First-principles data

With transition-state theory on optB88-vdW//r2SCAN+rVV10, we obtain for the reaction O-[C8H11O2Si]* + Ru(EtCp)2 → O-Ru(EtCp)* + [C8H11O2Si]EtCp (Ru(EtCp)2 = bis(ethylcyclopentadienyl)ruthenium) at a full inhibitor layer of trimethoxy(phenyl)silane (bound by SiPh(OMe)3 + H* → SiC8H11O2* + CH4O; 2.1 per nm²) on amorphous SiO2 with 4.1 OH/nm² (surface cell area 1.45 nm², p = 10 Pa) (remark: not checked against measurements; a higher saddle may lie on the way; from a constrained structure, not a true saddle; one patch of a glass that a learned potential made; the slab has a lower form; with estimated vibrations) a log10[k(250 °C)/s⁻¹] for the adsorbed precursor state reacting of -25.5.

With transition-state theory on optB88-vdW//r2SCAN+rVV10, we obtain for the reaction O-H* + Ru(EtCp)(dmpd) → O-Ru(dmpd)* + EtCpH (Ru(EtCp)(dmpd) = (2,4-dimethylpentadienyl)(ethylcyclopentadienyl)ruthenium) on (0001) surface of β-Si3N4 with 6.0 OH and 6.0 NH groups per square nanometre (surface cell area 1.50 nm², p = 10 Pa) (remark: r2SCAN+rVV10 missed its lab check on sticking probabilities; the slab has a lower form; with estimated vibrations) a log10[k(250 °C)/s⁻¹] for the adsorbed precursor state reacting of -2.0.

Calculations on the reaction [C5H7O2]* + Mo(NMe2)4 → NMe2* + [C5H7O2]Mo(NMe2)3* (Mo(NMe2)4 = tetrakis(dimethylamido)molybdenum) at a full inhibitor layer of acetylacetone (enol) (bound by Hacac + OH* → C5H7O2* + H2O; 3.6 per nm²), less one molecule per cell, on amorphous Al2O3 with 7.2 OH per nm² (1.11 nm² cell, gas at 10 Pa) with transition-state theory on HSE06-D3(BJ)//r2SCAN+rVV10 (remark: not checked against measurements; a higher saddle may lie on the way; an unconfirmed saddle; one patch of a glass that a learned potential made; the slab has a lower form; with estimated vibrations) yield a log10[k(250 °C)/s⁻¹] for the adsorbed precursor state reacting of -17.9.

Calculations on the reaction O-[C3H9Si]* + HfCp(NMe2)3 → O-Hf(C5H5)(NMe2)2* + [C3H9Si]NMe2 (HfCp(NMe2)3 = (cyclopentadienyl)tris(dimethylamido)hafnium) at a full inhibitor layer of (dimethylamino)trimethylsilane (bound by SiMe3(NMe2) + H* → SiC3H9* + C2H7N; 2.5 per nm²) on amorphous HfO2 with 6.7 OH/nm² (surface cell area 1.19 nm², p = 10 Pa) with transition-state theory on rev-vdW-DF2//r2SCAN+rVV10 (remark: not checked against measurements; a higher saddle may lie on the way; from a constrained structure, not a true saddle; one patch of a glass that a learned potential made; the true top may be higher; with estimated vibrations) yield a log10[k(250 °C)/s⁻¹] for the adsorbed precursor state reacting of -17.7.